With RPBE on rescaled r2SCAN geometries, we obtain for an additional Ar atom in a-Ta4N5 (in one cell, at the highest saddle of the easiest endless path, with nearby atoms Ta 2.41, N 2.42, N 2.46, N 2.46, Ta 2.47, N 2.49, N 2.60, N 2.65, Ta 2.79, Ta 2.85, Ta 2.88, Ta 3.06 Å away, without zero-point energy) (remark: not checked against measurements; a cell of the glass isn't fully settled; the settled glass's own saddles weren't calculated, which makes the barrier unsure; a most stable site has a host atom moved to another place, and a lower one may have been missed; for H in metallic glasses such barriers are mostly above the measured ones; a learned potential made the glass) an E_a for diffusion of 6.19 eV.

With LC-ωPBE-D3(BJ)/SMD//B3LYP-D4, we obtain for the aqueous cleavage of the Si-Si bond of Si(OH)F-Si on an edge of a ten-atom cage cut from silicon and capped with H, as on a (100) face (a cluster model of silicon) by HF with H3O⁺ (3 further explicit waters, etchant at 1 mol/L, its parts already together, a second alternative to the lowest path found, associative path) (remark: this method missed its lab check) an effective activation Gibbs energy at 25 °C (maximum rise above the lowest preceding minimum, reactants included) of 111.3 kJ/mol.

With PBEsol on r2SCAN+rVV10 geometries, we obtain for the O-site N dopant at a head-to-tail 90° domain wall on the (101) plane of tetragonal PbTiO3 (one defect per 89 Å² of domain wall, in charge state -1, at reduced coordinates (0, 0.5, 0.5) of the nonpolar parent cell) (remark: not checked against measurements; the periodic cell distorts the wall's potential step; uncorrected for its images' field, which can attract the wall) a binding energy of the defect to the domain wall, positive for attraction of 0.102 eV and a magnitude of ΔE between the domains on either side of the wall of 0.049 eV.

With r2SCAN, we obtain for an O atom (bonded to 3 Ga; 3.02 Å from the defect) (the lower in shift of 2 such) at an O vacancy with one H 2.0 Å away (charge -1; as H on metal; the missing O was bonded to 3 Ga; the metals nearest to the vacant site are Ga at 1.2 Å, Ga at 1.5 Å, Ga at 2.9 Å, Ga at 3.3 Å and Ga at 3.5 Å) in amorphous Ga-Zn oxide (Ga:Zn = 5:1) (remark: not checked against measurements; a learned potential made the glass; metals trap two of the electrons; includes a lasting rearrangement of the glass; without the cell's charged background, about 0.2 eV higher per unit of positive charge; with the core hole its sign may differ) an O 1s binding energy shift in the initial-state approximation, relative to the O mean in the pristine film of 0.10 eV and a ΔE_B(O 1s, initial state) with respect to the same site in the defect-free cell of -0.13 eV.